Computed values

formula	space group	system	method	remark	E_f [eV/atom]
rhombohedral Pt₅Cu₃	No. 166	-	LDA	-	-0.13
GeBiTe3	P-31m	sheet, 1 layer	LDA	doubtful: it includes the strain energy of another functional's geometry	-0.05
monoclinic NbFeS₅	No. 11	sheet, 1 layer	rVV10	-	-0.67
monoclinic CdSbI	No. 11	-	rVV10	-	-0.43
tetragonal HfScNi₂Al₁₀	No. 139	-	LAK	doubtful: it includes the strain energy of another functional's geometry	-0.44
Lu2Rh5B4	Fmmm	-	MS-PBEl	doubtful: it includes the strain energy of another functional's geometry	-0.71
trigonal RbLiRuF₆	No. 149	-	SevenNet-0 (machine-learned potential)	-	-2.31
monoclinic Cu₂Ni₅	No. 12	-	LDA	doubtful: it includes the strain energy of another functional's geometry	0.06
orthorhombic Pd₃Se₂	No. 63	-	LDA	doubtful: it includes the strain energy of another functional's geometry	-0.24
monoclinic Li₂RaGeTe₃Se	No. 8	-	r2SCAN	-	-1.08
monoclinic Mo₄Ru₆CoNi	No. 8	-	r2SCAN+rVV10	doubtful: it includes the strain energy of another functional's geometry	0.16
monoclinic BaPt₂P₃	No. 14	-	PBEsol	-	-0.93